DFT results

With DFT-PBEsol, we obtain for LaYS3 in P3m1 a directionally averaged hole effective mass (harmonic mean) of 0.405 m0, a modulus of rigidity (Hill average) of 18.56 GPa, a Hill-averaged Young's modulus of 50.92 GPa, an elastic stiffness coefficient c11 of 103.1 GPa and an elastic stiffness coefficient c12 of 70.19 GPa.

With DFT (LDA), we obtain for ZrTi₂O₆ (zirconium titanium oxide) in C2, monoclinic ((100) plane strained biaxially by +0.75%) (remark: doubtful) a directionally averaged hole effective mass (harmonic mean) of 1.712 m0.

With DFT-PBE, we obtain for In₄AlP₅ (indium aluminum phosphide) in Imm2, orthorhombic ((100) plane strained biaxially by -0.8%) a directionally averaged hole effective mass (harmonic mean) of 0.174 m0, a strain energy of 1.432 meV/atom and an average in-plane stress (tensile positive) of -1.048 GPa.

Calculations on In₂AlP₂As in P3m1, trigonal with DFT (r2SCAN) yield a directionally averaged hole effective mass (harmonic mean) of 0.208 m0.

Calculations on Li₂TaNbO₆ (lithium tantalum niobium oxide) in R3, rhombohedral ((0001) plane strained biaxially by -1.6%) with DFT-PBEsol yield a directionally averaged hole effective mass (harmonic mean) of 1.986 m0, a strain energy of 4.187 meV/atom and an average in-plane stress (tensile positive) of -3.869 GPa.

Calculations on In₂SeS in P6̄m2, hexagonal with r2SCAN+D3(BJ) yield a directionally averaged hole effective mass (harmonic mean) of 0.238 m0.

Calculations on Li2CO3 in C2/m with DFT-PBEsol (remark: doubtful) yield a directionally averaged hole effective mass (harmonic mean) of 2.471 m0.

With DFT-PBE, we obtain for ScGaO₃ (scandium gallium oxide) in R32, rhombohedral (remark: doubtful) a directionally averaged hole effective mass (harmonic mean) of 1.429 m0.

Calculations on GeSi₅C₆ in P3m1, trigonal (uniaxially strained by -1.5% along [112̄0]) with DFT-PBEsol yield a directionally averaged hole effective mass (harmonic mean) of 0.585 m0, a strain energy of 3.538 meV/atom and a uniaxial stress σ (positive in tension) of -6.984 GPa.

Experiment gives ZnS (phase not stated) a hole mass of 0.58 m_e (300 K, zincblende and wurtzite not distinguished). Calculations on 6H-zinc sulfide in P6₃mc, hexagonal with GLLB-SC yield a directionally averaged hole effective mass (harmonic mean) of 0.446 m0.

Calculations on MgCd₃S₂Se₂ in Amm2, orthorhombic ((010)-plane biaxial strain: +2.4%, cell clamped out of plane) with revPBE+D3(BJ) yield a directionally averaged hole effective mass (harmonic mean) of 0.328 m0.

With vdW-DF-C09, we obtain for GeSi₂N₄ in P2₁/m, monoclinic (external pressure of 15 GPa) a directionally averaged hole effective mass (harmonic mean) of 1.041 m0.